First-principles data

| compound | system | theory | remark | r(F-W) [Å] | H···A contact length of the accepted hydrogen bond (D = O) [Å] | perpendicular height above the outermost heavy atom of the adsorbate-free substrate [Å] |
|---|---|---|---|---|---|---|
| α-cristobalite SiO₂(101) with 4.9 Q³ silanols/nm² | F atom (in F4W; bonded to W; accepting an H bond from O; one of 2 alike) of the adsorbed product of the step O-H* + O-WF5* → (O)2WF4* + HF (earlier: WF6 binds at O-H and loses F as HF), at a coverage of 0.61/nm² | r2SCAN+rVV10 | the product may have lower forms | 1.87 | 1.97 | 0.9 |